Calculations on interstitial Ga near the a-Al2O3/a-InGaZn4O7 interface (6.7 Å into the amorphous InGaZn4O7 from interface 2, bonded to 5 O at charge +3) with HSE06 (remark: one site in one model; shallow levels aren't counted; includes a wider rearrangement of the stack; the defect moves or rebonds away from this site) yield a thermodynamically stable charge state for all Fermi levels in the gap of amorphous InGaZn4O7 of 3 e.